{"compound": "gas-phase ion-pair formation e⁻ + GaMe2(OH) → GaMe(OH)⁺ + CH3⁻ + e⁻", "method": "r²SCAN-D4//ωB97X-D3(BJ)", "remark": "not checked against measurements", "thermochemical threshold energy at 0 K [eV]": 9.87}
{"compound": "gas-phase electron-impact dissociative ionization e + RuF3(OH) → RuF3⁺ + OH + 2e", "method": "PBE0-D3(BJ)//ωB97X-D3(BJ)", "remark": "not checked against measurements; a ground state's spin is unsure", "thermochemical threshold energy at 0 K [eV]": 13.33}
{"compound": "dissociative electron ionisation of an isolated GeCl molecule into Ge⁺, neutral Cl and 2 outgoing electrons", "method": "PBE0-D3(BJ)//ωB97X-D3(BJ)", "remark": "not checked against measurements", "thermochemical threshold energy at 0 K [eV]": 11.92}
{"compound": "gas-phase ion-pair formation e⁻ + GaMe(OMe)2 → Ga(OMe)2⁺ + CH3⁻ + e⁻", "method": "CCSD(T)//ωB97X-D3(BJ)", "remark": "not checked against measurements", "thermochemical threshold energy at 0 K [eV]": 10.62}
{"compound": "gas-phase dissociative electron attachment e⁻ + Fe(allyl) → Fe⁻ + allyl", "method": "r²SCAN-D4//ωB97X-D3(BJ)", "remark": "not checked against measurements; a ground state's spin is unsure", "thermochemical threshold energy at 0 K [eV]": 1.23}
{"compound": "the gas-phase ion-pair formation e⁻ + Fe(C4H6)(CO) → Fe(C4H6)⁻ + CO⁺ + e⁻", "system": "ligand: butadiene", "method": "ωB97M-V//ωB97X-D3(BJ)", "remark": "not checked against measurements; spin-contaminated; a ground state's spin is unsure", "thermochemical threshold energy at 0 K [eV]": 15.10}
{"compound": "gas-phase DEA reaction MoSCl + e⁻ → MoCl + S⁻", "method": "ωB97M-V//ωB97X-D3(BJ)", "remark": "not checked against measurements; unsure, as CCSD(T) disagrees", "thermochemical threshold energy at 0 K [eV]": 2.12}
{"compound": "gas-phase dissociative electron attachment e⁻ + nPrCHO → nPr + HCO⁻", "system": "parent molecule: butanal", "method": "ωB97M-V//ωB97X-D3(BJ)", "remark": "not checked against measurements", "thermochemical threshold energy at 0 K [eV]": 3.19}
{"compound": "Cr(PF3)⁺ + PF3⁻ channel in the electron-impact ion-pair dissociation of gas-phase Cr(PF3)2", "method": "PBE0-D3(BJ)//ωB97X-D3(BJ)", "remark": "not checked against measurements", "thermochemical threshold energy at 0 K [eV]": 6.68}
{"compound": "the gas-phase dissociative ionization e⁻ + GaMe2(hfac) → GaMe(hfac) + CH3⁺ + 2 e⁻", "system": "hfac: hexafluoroacetylacetonato", "method": "ωB97M-V//ωB97X-D3(BJ)", "remark": "not checked against measurements", "thermochemical threshold energy at 0 K [eV]": 12.74}
{"compound": "ion-pair process e⁻ + Sb(CF3)2 → [Sb(CF3)]⁻ + [CF3]⁺ + e⁻ (gas phase)", "method": "B2GP-PLYP-D3(BJ)//ωB97X-D3(BJ)", "remark": "not checked against measurements", "thermochemical threshold energy at 0 K [eV]": 9.38}
{"compound": "the gas-phase dissociative ionization e⁻ + RhCp(CO)(py) → RhCp(py) + CO⁺ + 2 e⁻", "system": "py: pyridine", "method": "B2GP-PLYP-D3(BJ)//ωB97X-D3(BJ)", "remark": "not checked against measurements", "thermochemical threshold energy at 0 K [eV]": 15.39}
{"compound": "the gas-phase dissociative ionization e⁻ + BHFCl → BHF⁺ + Cl + 2 e⁻", "method": "CCSD(T)//ωB97X-D3(BJ)", "remark": "not checked against measurements", "thermochemical threshold energy at 0 K [eV]": 13.19}
{"compound": "gas-phase dissociative electron attachment e⁻ + TiCl(OMe)3 → TiCl(OMe)2 + OCH3⁻", "method": "B2GP-PLYP-D3(BJ)//ωB97X-D3(BJ)", "remark": "not checked against measurements", "thermochemical threshold energy at 0 K [eV]": 2.66}
{"compound": "gas-phase dissociative electron attachment e⁻ + SeH(OMe) → Se(OMe) + H⁻", "method": "r²SCAN-D4//ωB97X-D3(BJ)", "remark": "not checked against measurements", "thermochemical threshold energy at 0 K [eV]": 2.21}
{"compound": "gas-phase DEA reaction TiF2(OH)2 + e⁻ → TiF(OH)2 + F⁻", "method": "B2GP-PLYP-D3(BJ)//ωB97X-D3(BJ)", "remark": "not checked against measurements", "thermochemical threshold energy at 0 K [eV]": 2.39}